First-principles data

bcc Fe in Im-3m, (001) surface, 9.9 Å film; PBEsol (remark: doubtful: it includes the strain energy of another functional's geometry); surface energy per unit area: 3.00 J/m2 [measured: Fe (bcc, Im-3m): mean surface energy = 2.1 J/m²]
C40 NbSi2 in P6222, (0001) surface, 8.8 Å film; PBEsol; surface energy per unit area: 2.50 J/m2
trigonal tellurium, (0001) face, 11.9 Å slab; PBE; surface energy per unit area: 0.33 J/m2
PtSb2 in P-3m1, (11-20) surface, 9.8 Å film; PET-MAD-S 1.6 (machine-learned potential); surface energy per unit area: 0.88 J/m2
ordered PbS0.5Se0.5 in R-3m, (11-20) face, 6.4 Å slab; PBE+rVV10L (remark: doubtful: it includes the strain energy of another functional's geometry); surface energy per unit area: 0.67 J/m2
Al2BAs3 in P3m1, (11-20) surface, 3.8 Å film; PW91 (remark: doubtful: it includes the strain energy of another functional's geometry); surface energy per unit area: 0.47 J/m2
NaCl-type tin selenide, (110) face, 10.5 Å slab; SevenNet-l3i5 (machine-learned potential); surface energy per unit area: 0.32 J/m2
ordered Cd0.4Hg0.6Se0.2Te0.8 in Imm2, (100) face, 9.1 Å slab; MACE-MPA-0 (machine-learned potential); surface energy per unit area: 0.11 J/m2
chalcopyrite silver indium telluride, (110) face, 7.0 Å slab; PBE; surface energy per unit area: 0.22 J/m2
CoPd in P-6m2, (11-20) face, 7.9 Å slab; MEAM (force field); surface energy per unit area: 2.05 J/m2
Ta2VC3 in Immm, (010) face, 8.7 Å slab; PET-MAD-S 1.6 (machine-learned potential); surface energy per unit area: 1.54 J/m2
ordered Mg0.2Zn0.8S in R3m, (11-20) face, 7.8 Å slab; PBE; surface energy per unit area: 0.41 J/m2
wolframite-type scandium niobate, (001) face, 10.1 Å slab; r2SCAN; surface energy per unit area: 1.40 J/m2
chalcopyrite silver gallium selenide, (110) face, 6.4 Å slab; PBE; surface energy per unit area: 0.26 J/m2
Pb4S3Se in R-3m, (11-20) surface, 6.4 Å film; PBE; surface energy per unit area: 0.52 J/m2
cadmium selenide in Fm-3m, (001) face, 11.5 Å slab; LDA (remark: doubtful: it includes the strain energy of another functional's geometry); surface energy per unit area: 0.43 J/m2
hexagonal chromium disilicide, (0001) face, 10.5 Å slab; r2SCAN (remark: doubtful); surface energy per unit area: 2.00 J/m2
hcp Al in P63/mmc, (10-10) surface, 9.8 Å film; SevenNet-l3i5 (machine-learned potential); surface energy per unit area: 0.68 J/m2 [measured: Al (Fm-3m): mean surface energy = 1.1 J/m² (300 K, approximate)]
ZnSnCTe in R3m, (11-20) face, 5.7 Å slab; revPBE (remark: doubtful: it includes the strain energy of another functional's geometry); surface energy per unit area: 0.19 J/m2
ordered Sr0.5Ca0.5CuSb in P-3m1, (11-20) face, 9.0 Å slab; PET-MAD-S 1.6 (machine-learned potential); surface energy per unit area: 0.87 J/m2
LiAg in R-3m, (10-10) face, 5.1 Å slab; PBEsol (remark: doubtful: it includes the strain energy of another functional's geometry); surface energy per unit area: 0.85 J/m2
palladium, (110) face, 6.8 Å slab; LDA (remark: doubtful: it includes the strain energy of another functional's geometry); surface energy per unit area: 2.18 J/m2 [measured: Pd (fcc, Fm-3m): mean surface energy = 2.1 J/m²]
BaPI in Cc, (010) surface, 7.6 Å film; PBE (remark: doubtful: the cells may differ in a second way, such as a distortion that only some of them made, so their differences needn't come from the stated change); surface energy per unit area: -0.35 J/m2
MoGe2 in Pnma, (100) surface, 9.5 Å film; PBE (remark: doubtful: it includes the strain energy of another functional's geometry); surface energy per unit area: 1.74 J/m2